Computed values

formula	system	method	remark	integrated spin density summed over all Bi sites [electrons]	integrated spin density summed over all Se sites [electrons]	integrated spin density summed over all Si sites [electrons]
diamond cubic Si	bismuth–selenium defect pair (BiSi–SeSi), charge 0, spin 1/2, about C3v symmetry	PBEsol on HSE06 geometries	probably depends on the cell's size	0.01	0.03	0.96